| formula | space group | theory | magnetization M [μB/atom] |
|---|---|---|---|
| Np1 O6 Pa1 | Fm$\bar{3}$m | GGA-PBEsol | 0.0 |